DFT results

Pb₇F₁₂Cl₂ in P-6, Va(Pb)⁰ defect (next to 7 F), 42-atom host supercell, chemical potentials taken from the elemental phases by vdW-DF3-opt1 (remark: doubtful: it includes the strain energy of another functional's geometry) → defect formation energy 6.0 eV
Pt₃GeBi₅, thin (10-10)-oriented layer, ca. 11 Å thick, in the ordered crystal's own setting, outermost Bi sites occupied by Sn by HISS+SOC → work function 4.4 eV
BiInSb₂Te₆ in Cm, I(Te) defect (site 3 of 6), 1/18 substitution by optPBE-vdW (remark: doubtful: it includes the strain energy of another functional's geometry) → ΔE_sub -0.3 eV
CuGa4AlO8 in F-43m, neutral Ga vacancy, 28-atom cell, from the pure elements by MACE-MPA-0 (machine-learned potential) → defect formation energy 3.8 eV
Hf₄SbAs₂P in P-6m2, (11-20) slab, 5.6 Å thick layer by r2SCAN+rVV10 → work function 4.2 eV
NbRh₈ in I4/mmm by DFT-LDA → mean density of states in a window of roughly ±0.2 eV centred on E_F 1.149 states/eV per atom
vanadium monoxide in P4/nmm, (001) slab, 13.4 Å thick layer by LDA+SOC (remark: doubtful: it includes the strain energy of another functional's geometry) → surface energy σ 1.1 J/m^2
TaV₂N in C2/m, (001) slab, 8.4 Å thick layer by DFT-LDA → mean density of states in a window of roughly ±0.2 eV centred on E_F 0.985 states/eV per atom, spin polarization near the Fermi level -10.58 %, largest local spin magnetic moment μ_spin 0.719 Bohr magnetons
BaWN₃ in C2/m, (110) slab, 14.9 Å thick layer by DFT (PBEsol) → surface energy σ 0.6 J/m^2
palmierite-type Ba₃P₂O₈, Sc(Ba) defect (6-fold site), doped with 16.7% scandium by HSE06 hybrid DFT (remark: doubtful: the cells may differ in a second way, such as a distortion that only some of them made, so their differences needn't come from the stated change) → theoretical largest energy gap near the Fermi level 4.662 eV, theoretical energy gap between occupied and unoccupied states 2.291 eV, largest local spin magnetic moment μ_spin 0.692 Bohr magnetons
Ti₂CF₂ MXene, freestanding sheet, 2 ML by PBEsol+DMFT → maximum PM-phase persistent d-shell moment 0.129 Bohr magnetons, largest instantaneous d-electron local moment 1.474 Bohr magnetons, mass enhancement m*/m 1.202
ScPd₅Si in P4/mmm, Pb(Si) defect, 1/4 substitution by BEEF-vdW → mean density of states in a window of roughly ±0.4 eV centred on E_F 0.222 states/eV per atom
TaMnPt₂ in I4/mmm, Hf(Ta) defect, 1/9 substitution by DFT (PBEsol) → cell parameter a 3.870 Å, cell parameter along the c axis 7.897 Å, mean dopant–neighbour distance over the 12 closest atoms 2.789 Å, relative variation of the volume per atom 0.576 %
Ca₃InN₃ in Cmcm, (001) slab, 7.5 Å thick layer by r2SCAN meta-GGA → surface energy σ 0.7 J/m^2
HfNbN₂ in Pbcm, (110) slab, 8.0 Å thick layer by BEEF-vdW → mean density of states in a window of roughly ±0.2 eV centred on E_F 0.509 states/eV per atom
Ti2NiAs in P21/m by DFT (PBEsol) → lowest q = 0 optical phonon frequency ν_opt (minus sign if imaginary) 113.6 cm-1